| compound | symmetry | case | measured | method | calculated Eg (direct) [eV] |
|---|---|---|---|---|---|
| C8H12P4 | P-1 | - | - | DFT (LDA) | 2.091 |
| ordered In0.5Ga0.5P | P3m1, No. 156 | biaxially strained by -1.5% in the (0001) plane | unstrained In0.5Ga0.5P (alloy, F-43m): band gap 1.85 eV (direct) | r2SCAN-L | 0.929 |